A Ni atom occupying an Au lattice site (site 1 of 3) in Au₄MgSr₂Ge₃ [P4̄m2, tetragonal] (1 in 16) was studied in HSE06, where its substitution energy equals 0.18 eV. Within N12, a Fe atom occupying a Si lattice site in reidite (ZrSiO₄) (1 in 8) (remark: doubtful: it includes the strain energy of another functional's geometry) is found to have a substitution energy of 7.05 eV. Within rev-vdW-DF2, an Au atom occupying a Sc lattice site in Sc₂C [P3̄m1, trigonal] (1 in 18) (remark: doubtful: it includes the strain energy of another functional's geometry) is found to have a substitution energy of 0.98 eV. Sb substituting for Se (site 2 of 2) in a sheet of Mo2SSe2Te (1 in 12) was studied in LDA (remark: doubtful: it includes the strain energy of another functional's geometry), where its substitution energy equals 1.94 eV. Within PET-OMAD-S (machine-learned potential), In substituting for Pd (site 1 of 3) in Ca2Pd4ZnGe3 [P-4m2] (1 in 16) is found to have a substitution energy of 1.09 eV. A Sn atom occupying a Ge lattice site in Ag₂BaGeSe₄ [I222, orthorhombic] (1 in 4) was studied in MACE-MPA-0 (machine-learned potential), where its substitution energy equals -0.11 eV. Within PET-MAD-S 1.6 (machine-learned potential), a Ge atom occupying an In lattice site (10-fold site) in In₅Ni [I4/mcm, tetragonal] (1 in 20) is found to have a substitution energy of 0.49 eV. Al substituting for Hg (site 1 of 3) in Hg5Zn2Te7 [F222] (1 in 10) was studied in WC (remark: doubtful), where its substitution energy equals -0.01 eV. A P atom occupying a Se lattice site (site 3 of 3) in ordered GaSe₀.₇₅S₀.₂₅ [Pmc2₁, orthorhombic] (1 in 12) was studied in r2SCAN+D3(BJ), where its substitution energy equals 1.70 eV. Cu substituting for Au in Ni2AuIn [P4/mmm] (1 in 8) was studied in HSE06, where its substitution energy equals 0.22 eV. C substituting for B in Sc2TiRh5B2 [P4/mbm] (1 in 8) was studied in MS-B86bl (remark: doubtful: it includes the strain energy of another functional's geometry), where its substitution energy equals 2.32 eV. A Cd atom occupying a Mo lattice site in D019 Co₃Mo [P6₃/mmc, hexagonal] (1 in 6) was studied in r²SCAN, where its substitution energy equals 1.96 eV. Ti substituting for In in AuIn2 [Fm-3m] (1 in 16) was studied in GGA-PBEsol (remark: doubtful), where its substitution energy equals 0.38 eV. A Sn atom occupying a Si lattice site (4-fold site) in NiCoMo₂Si₂ [R3m, rhombohedral] (1 in 8) was studied in r2SCAN+rVV10+SOC (remark: doubtful: it includes the strain energy of another functional's geometry), where its substitution energy equals 0.79 eV. A Se atom occupying a Te lattice site in Sc₅Si₂Te [Fmmm, orthorhombic] (1 in 4) was studied in r²SCAN, where its substitution energy equals -0.29 eV. Within r2SCAN+SOC, Cu substituting for Ga in LaRh2GaGe [I4mm] (1 in 5) (remark: doubtful: it includes the strain energy of another functional's geometry) is found to have a substitution energy of 1.41 eV. B substituting for C (site 2 of 2) in Hf4Ti2Al3C3 [C2/c] (1 in 6) was studied in HSE06, where its substitution energy equals 1.37 eV. A Nb atom occupying a Zr lattice site in Zr₂Ti₄C₅ [C2/m, monoclinic] (1 in 6) was studied in optB88-vdW (remark: doubtful: it includes the strain energy of another functional's geometry), where its substitution energy equals 0.83 eV. Within HSE06+D3(BJ), a Sn atom occupying a Bi lattice site in GeBiTe₃ [P3̄1m, trigonal] (1 in 6) (remark: doubtful: it includes the strain energy of another functional's geometry) is found to have a substitution energy of 0.08 eV. An As atom occupying a Ge lattice site (4-fold site) in InIr₄Sr₂Ge₃ [C222, orthorhombic] (1 in 9) was studied in r2SCAN-L (remark: doubtful: it includes the strain energy of another functional's geometry), where its substitution energy equals 0.15 eV. A Ru atom occupying a Mn lattice site in G-phase Al₁₂Mn (1 in 4) was studied in GGA-PBEsol, where its substitution energy equals -0.99 eV. Ga substituting for Zn (site 1 of 2) in La4Zn3Si5 [P-6m2] (1 in 9) was studied in optB88-vdW (remark: doubtful: it includes the strain energy of another functional's geometry), where its substitution energy equals -0.35 eV. A C atom occupying a N lattice site in TaTiN [P3m1, trigonal] (1 in 9) was studied in MACE-MPA-0 (machine-learned potential), where its substitution energy equals 1.38 eV. Within MACE-MPA-0 (machine-learned potential), a Cd atom occupying an Al lattice site (14-fold site) in Al₃PtRu₂ [Cmmm, orthorhombic] (1 in 12) is found to have a substitution energy of 2.71 eV. Within r2SCAN+D3(BJ), a Cd atom occupying a Sn lattice site in SnAuZr₆ [Pm3̄, cubic] (1 in 4) is found to have a substitution energy of 1.39 eV. A Ti atom occupying a Zr lattice site in NbZr₂HfN₄ [P4/mmm, tetragonal] (1 in 8) was studied in r2SCAN+SOC, where its substitution energy equals 0.16 eV. Within GAM, a Zr atom occupying a Sr lattice site (site 1 of 2) in ZnIrSr₂ [R3m, rhombohedral] (1 in 14) (remark: doubtful: it includes the strain energy of another functional's geometry) is found to have a substitution energy of 0.67 eV. Within HSE06, a Sb atom occupying an As lattice site (site 2 of 2) in Sc₅As₄Se [C2/m, monoclinic] (1 in 12) is found to have a substitution energy of 1.30 eV. Within AM05, an Ag atom occupying a Rh lattice site in Al₃RhRu₂ [P4/mmm, tetragonal] (1 in 4) (remark: doubtful: it includes the strain energy of another functional's geometry) is found to have a substitution energy of 1.59 eV. A Sn atom occupying a Sb lattice site in InHf₆Sb [Pm3̄, cubic] (1 in 4) was studied in GGA-PBEsol, where its substitution energy equals 0.13 eV. An Ag atom occupying a Pt lattice site (10-fold site) in Pt₂MoSi₃ [Pmc2₁, orthorhombic] (1 in 8) was studied in PET-MAD-S 1.6 (machine-learned potential), where its substitution energy equals 2.10 eV. Within GGA-PBEsol, a Sc atom occupying a Sr lattice site (site 1 of 2) in CuSr₂Ba [R3m, rhombohedral] (1 in 14) is found to have a substitution energy of 0.65 eV.